{"formula": "Y3ScSb3Te", "sg": "Amm2, no. 38", "xc": "hybrid DFT (HSE06)", "remark": "doubtful: it includes the strain energy of another functional's geometry", "ΔH_mix relative to Sc4Sb3Te (Cmmm) and Y4Sb3Te (Cmmm) [meV atom⁻¹]": 12.97}